DFT results

K2TaNbO6 (space group P4/mmm) by DFT (r2SCAN) (remark: doubtful: it includes the strain energy of another functional's geometry) => heat of formation -2.82 eV per atom
Na6ZnGa2 (space group R-3m) by PET-MAD-S 1.6 (machine-learned potential) => K_0 21 GPa
Ta2V3Si3 (space group Ibam) by DFT-PBE => heat of formation -0.57 eV per atom
PbTaO3 (space group Pm-3m) by DFT (r2SCAN) => heat of formation -2.28 eV per atom
CuCd2GaS4 (space group I-42m), -3.6% biaxial strain parallel to (100), zero out-of-plane strain by hybrid DFT (HSE06) => calculated bandgap energy 2.03 eV
CsKTe (space group F-43m), lattice parameters set to CsKSe values by DFT-PBEsol => static ε_r 5.5
WMo3SeTe7, atomically thin sheet, +1.5% in-plane biaxial strain by DFT-PBEsol => D(E) averaged from about 0.2 eV below to about 0.2 eV above E_F 0.288 states/eV per atom, strain energy per atom 4.843 meV atom⁻¹, mean normal membrane stress (tension positive) 3.233 N/m
MnCdTe2 (space group P-3m1) by DFT (r2SCAN) => magnetization M 1.25 μ_B/atom